According to PBEsol, the (1 0 0) surface plane of ordered Ta₀.₅Nb₀.₅Te₄ (P422, no. 89) (19.4 Å thick film) has an E_surf of 0.14 J/m2.
According to r2SCAN, a neutral O vacancy in MgCr2O4 (I41/amd) (28-atom cell) has a total spin magnetic moment of the cell of 0.000 μ_B and a largest local spin magnetic moment μ_spin of 3.034 μ_B.
According to RPBE+D3, Bi2S2Se (P2/m) has a m_h* (harmonic average over directions) of 0.367 mₑ.
According to r2SCAN, N_{O} (5-fold site) in SRO (Cmcm, no. 63) (N doping level: 16.7%) has a density of states within about 0.4 eV of the Fermi energy of 0.546 states/eV per atom.
According to PBE, the (010) surface of monoclinic HfO2 (P21/c) (7.7 Å film) has a computed electronic band gap of 2.05 eV. Experiment gives bulk HfO2 (monoclinic, P21/c) a band gap of 5.7 eV.
According to r2SCAN, ordered In₀.₅Ga₀.₅Se (I4/mcm, no. 140) has a computed electronic band gap of 0.25 eV.
According to PBEsol, Y4S5O (P21212) has an atomic volume of 21.7 A^3/atom.
According to vdW-DF2, a two-dimensional crystal of boron arsenide (P-6m2, no. 187) (2-layer stack) (remark: doubtful) has a valence band maximum below the vacuum level of 5.21 eV.